Simulation summary

[GGA-PBEsol] SrCaZrRuO6 [I-4, No. 82] (remark: doubtful: the cell and its end members may not have kept one structure): mixing enthalpy with respect to I4/m Sr2ZrRuO6 and I4/m Ca2ZrRuO6 = 4.320 meV atom⁻¹